DFT results

C₁₅H₁₃KN₂OS₂ in P1̄; r2SCAN+rVV10; average Bader volume of K 20.8 Å3; average Bader volume of C 9.7 Å3; average Bader volume of O 13.5 Å3; average Bader volume of N 16.3 Å3; average Bader volume of H 6.8 Å3; average Bader volume of S 33.1 Å3